With DFT-PBE, we obtain for cubic BaSrTi2O6 (space group Fm-3m, #225) an electron effective mass of 0.55 mₑ. Calculations on monoclinic Bi4PO4Cl (space group C2/m, #12) with vdW-DF-C09 (remark: doubtful: the gap is so narrow that the bands may be inverted) yield an electron effective mass of 0.14 mₑ. Calculations on trigonal Li2BaMgP2O8 (space group P-3, #147) with PBEsol+D3 yield an electron effective mass of 0.48 mₑ. With DFT (r2SCAN), we obtain for trigonal Ba2SrSi6N2O12 (space group P3, #143) an electron effective mass of 0.51 mₑ. Calculations on AlGa2B3N3P3 (space group P31m) with DFT-PBE yield an electron effective mass of 0.26 mₑ. With LAK, we obtain for cubic Na3Ag5Se4 (space group P-43m, #215) an electron effective mass of 0.07 mₑ. With DFT-PBE, we obtain for rhombohedral Mg2TiGeO6 (space group R3, #146) (remark: doubtful) an electron effective mass of 2.20 mₑ. With PBEsol+D3(BJ), we obtain for orthorhombic Ca4Bi2S (space group Fmmm, #69) (remark: doubtful) an electron effective mass of 0.31 mₑ. Calculations on monoclinic SnGeSeTe (space group Pm, #6) with rev-vdW-DF2 (remark: doubtful: the gap is so narrow that the bands may be inverted) yield an electron effective mass of 0.22 mₑ. Calculations on orthorhombic WTeMo2O12 (space group Imm2, #44) with DFT (LDA) (remark: doubtful) yield an electron effective mass of 0.54 mₑ. With DFT-PBE, we obtain for cubic Cu8O2SeS (space group F-43m, #216) an electron effective mass of 0.53 mₑ. With DFT (r2SCAN), we obtain for rhombohedral In3Ga2P2As3 (space group R3m, #160) an electron effective mass of 0.04 mₑ. Calculations on cubic Li4Zn4AsP3 (space group P-43m, #215) with PBE+D3(BJ) yield an electron effective mass of 0.29 mₑ. With DFT-PBE, we obtain for Al3Ga5As8 (space group Cm) an electron effective mass of 0.05 mₑ. Calculations on orthorhombic Na2Se3 (space group Cmc2_1, #36) with vdW-DF-cx yield an electron effective mass of 0.34 mₑ. Calculations on orthorhombic Cu2ClBr (space group Pmc2_1, #26) with DFT-PBEsol yield an electron effective mass of 0.17 mₑ. With DFT-PBE, we obtain for orthorhombic KMg2Zn2AsO3 (space group Amm2, #38) an electron effective mass of 0.07 mₑ. With DFT-PBEsol, we obtain for SrCaGaTaO6 (space group I-4) (remark: doubtful) an electron effective mass of 1.96 mₑ. With DFT-PBE, we obtain for 2H-WSSe (space group P63mc) an electron effective mass of 0.47 mₑ. With DFT-PBE, we obtain for monoclinic YSc2In2N5 (space group C2/m, #12) an electron effective mass of 0.49 mₑ. With PBE+D3(BJ), we obtain for rhombohedral SbI3 an electron effective mass of 0.50 mₑ. With DFT-PBE, we obtain for monoclinic HfTiS4 (space group Pc, #7) (remark: doubtful) an electron effective mass of 2.79 mₑ. With vdW-DF-cx, we obtain for monoclinic Na5InSe2S2 (space group P2_1, #4) an electron effective mass of 0.26 mₑ. With r2SCAN+D3(BJ)-ATM, we obtain for Zr2IrAuSn2 (space group R3m) an electron effective mass of 0.63 mₑ.